According to DFT-PBEsol, Sc4ZrTi6Mn5P8 (Cmm2) has a DOS near E_F (about ±0.4 eV) of 0.640 states/eV per atom, a spin polarisation near the Fermi level of 13.72 %, a maximum atom-resolved spin moment of 3.133 μB and an enthalpy of mixing ΔH_mix from the Pmm2 end members Sc2Zr3Ti3P4 and Sc2Ti3Mn3P4 of -42.92 meV/atom.
According to PET-MAD-S 1.6 (machine-learned potential), iodine at the selenium position (site 2 of 2) in monoclinic Pb2SeTe (P2/m, No. 10) (1 in every 6 substituted) has a ΔE_sub of 0.3 eV.
At the DFT (LDA) level, a neutral fluorine vacancy in tetragonal KBrF4 (I4/mcm, No. 140) (simulation box of 24 atoms) shows a net magnetic moment of the simulation cell (spin only) of 1 μB and a maximum atom-resolved spin moment of 0.406 μB.
According to DFT-PBEsol, a tetragonal Fe2PtPdNi2(110) slab (P4/mmm, No. 123) (5.6 Å thick film) (remark: doubtful) has a spin polarisation near the Fermi level of -51.77 %.